{"formula": "Ca4Ta2O9", "sg": "P-3c1", "xc": "r²SCAN+U, scaled to measurement", "E_em(Mn²⁺) from r²SCAN+U [eV]": 1.98}
{"formula": "ZnIn(PO4)(SO4)", "sg": "I-4m2", "xc": "r²SCAN+U, scaled to measurement", "E_em(Mn²⁺) from r²SCAN+U [eV]": 2.63}